DFT results

## ferroelectric orthorhombic HfO2, Si_{Hf}-Mg_{Hf} associate, charge -3, spin 1/2, about C1 symmetry, nucleus: O with 1 Si at 1.70 Å and 2 Hf at 2.08 to 2.23 Å, 1.7 Å from the atom with the most spin
DD-PBE0 on HSE06 geometries results
remark: the electron may be partly the host's own
isotropic ¹⁷O hyperfine constant A_iso: -43.6 MHz
uniaxial hyperfine constant b of the oxygen-17 nucleus (A∥ = a + 2b): -6.82 MHz
site spin magnetisation (Voronoi-cell integration): 0.043 electrons

## α-cristobalite SiO2(101) with a single-silanol surface concentration of 4.9 × 10¹⁴ cm⁻², reaction O-InMe2* + H → O-InMe* + CH4 (ligand's removal by a hydrogen atom; following O-H* + InMe3 → O-InMe2* + CH4; the grafted In is bonded to one O and one OH of the surface), 1.63 nm² surface cell
RPBE//r2SCAN+rVV10 results
remark: not checked against measurements; a lower path may exist; an electron probably moves, or a bond changes, on adsorption; the surface has already gained unpaired spins
transition-state energy above the adsorbed reactants: 0.21 eV